Calculated properties

[HSE06] scandium indium chromium oxide (Sc3InCr2O12) [#38] (remark: doubtful: it includes the strain energy of another functional's geometry): energy of mixing ΔE_mix (reference states: In2CrO6 and Sc2CrO6, both in space group I-42m) = 7.532 meV/atom